Simulation summary

Crystal; Space group; Method; Stiffness coefficient c44 [GPa]; Stiffness coefficient c55 [GPa]; Stiffness coefficient c66 [GPa]
YRuAl; Pnma; r2SCAN; 52.4; 39.8; 32.5